Computed values

[GGA-PBEsol] CaMg2H6 in P4/mmm: volume = 11.6 Å³ per atom
[PBEsol+D3(BJ)] ordered CaS₀.₅Se₀.₅ in R-3m: volume = 22.9 Å³ per atom
[GGA-PBEsol] VTlK₂Se₄ in I-42m: volume = 29.2 Å³ per atom
[SCAN+rVV10] AuNbTi in P4/nmm, at a pressure of 8 GPa: volume = 16.2 Å³ per atom
[r2SCAN meta-GGA] Ta3W5 in P4/mmm: volume = 16.6 Å³ per atom
[r2SCAN meta-GGA] Cu₄Mg₄SrBa in Cmmm: volume = 22.8 Å³ per atom
[GGA-PBEsol] HfZnO₃ in R3c, uniaxial strain ε = +0.75% along [1-100]: volume = 11.5 Å³ per atom
[r2SCAN meta-GGA] Al₂Ta in P6₂22, at a pressure of 10 GPa: volume = 15.6 Å³ per atom
[r2SCAN meta-GGA] ordered Ge₀.₅Si₀.₅C in P-4m2, (001) in-plane biaxial strain of +3%: volume = 11.5 Å³ per atom
[rSCAN] Al₂Ga₃InP₆ in P3m1: volume = 21.2 Å³ per atom
[rev-vdW-DF2] Ga₃NPAs in P3m1, at a pressure of 15 GPa: volume = 16.0 Å³ per atom
[SevenNet-l3i5 (machine-learned potential)] Zn₂Sn₂AsBi₃ in C2: volume = 33.4 Å³ per atom